Calculated properties

Q: What does DD-PBE0 on HSE06 geometries give for Al on Si's site next to Al on Si's site in 4H-SiC (space group P63mc) (4H polytype, charge 0, spin 1, on the quasi-cubic site of Si and the quasi-cubic site of Si, about Cs symmetry, nucleus: Si with 4 C at 1.83 to 1.90 Å, 1.83 Å from the atom with the most spin) (remark: the ground state is unsure; probably depends on the cell's size; the isotropic part lacks core polarization)?
A: The isotropic ²⁹Si hyperfine coupling a is 12.2 MHz and the axial ²⁹Si hyperfine coupling b (A∥ = a + 2b) is -0.11 MHz.